We ran r²SCAN on tetragonal intermetallic Ba₂Pt₄ZnGa₃ (P4̄m2, No. 115) and found that its colour parameter L* is 80, its colour parameter a* is 0.00, its CIELAB b* is 12 and its C* value in CIELAB color space is 12.
We ran r²SCAN on hexagonal intermetallic ZrRhZn (P6̄2m, No. 189) and found that its colour parameter L* is 76, its colour parameter a* is -1, its CIELAB b* is -5 and its C* value in CIELAB color space is 5.